Calculated properties

GGA-PBE gives orthorhombic CaMgCo2Al8 in Cmmm (-1% (001) biaxial strain) a unit cell dimension a of 7.864 Å, a b of 14.06 Å, a unit-cell parameter c of 3.829 Å, a density ρ of 3.122 g/cm³, a mean nearest-neighbour distance of 2.514 Å and a shortest Co–X distance (X in the first shell) of 2.255 Å.

GGA-PBE predicts that Mg3PAs in Cmme (-1% biaxial strain in the (100) plane) has a unit cell dimension a of 8.578 Å, a b of 8.680 Å, a unit-cell parameter c of 6.054 Å, a density ρ of 2.635 g/cm³, a mean nearest-neighbour distance of 2.612 Å and a shortest As–X distance (X in the first shell) of 2.653 Å.

PBE+U gives orthorhombic MnAuFeO4 in Pnma a unit cell dimension a of 10.00 Å, a b of 6.021 Å and a unit-cell parameter c of 5.590 Å.

GGA-PBEsol gives orthorhombic LaYAl2O6 in Imm2 a unit cell dimension a of 5.284 Å, a b of 7.464 Å, a unit-cell parameter c of 5.310 Å, a density ρ of 5.990 g/cm³, a mean nearest-neighbour distance of 1.979 Å and a shortest Al–X distance (X in the first shell) of 1.891 Å.